First-principles data

compound; space group; system; method; average strain perpendicular to the loading direction [%]
Ge2SeTe; P3m1; uniaxial strain ∥ [11-20]: -0.75%; PBEsol; 0.241
hexagonal GaP; -; uniaxial strain ∥ [11-20]: +2.4%; PBEsol; -0.528
SnInAg9Au; P4mm; uniaxial strain ∥ [001]: +2%; r2SCAN; -0.891
MnTiPb2O6; P4/mmm; uniaxial strain ∥ [110]: -2.4%; LDA; 0.697
PdCo; R-3m; uniaxial strain ∥ [0001]: +1.5%; PBE; -0.333
Co2NiSi6; P-3m1; +2.4% uniaxial strain along [0001]; PBE; -0.495
Co9TiTa2; P-3m1; uniaxial strain ∥ [0001]: +2.4%; PBE; -0.461
chalcopyrite GaCuSe2; -; uniaxial strain ∥ [110]: +1%; PBEsol; -0.300
Cu2InGaSe4; I-4; +3% uniaxial strain along [001]; PBEsol; -1.155
Ge7Si3; R3m; uniaxial strain ∥ [0001]: +3%; PBE; -0.395
Sb2MnFeO6; R3; +3% uniaxial strain along [0001]; PBEsol; -0.132
α-Hf; -; uniaxial strain ∥ [11-20]: +2%; r2SCAN; -0.549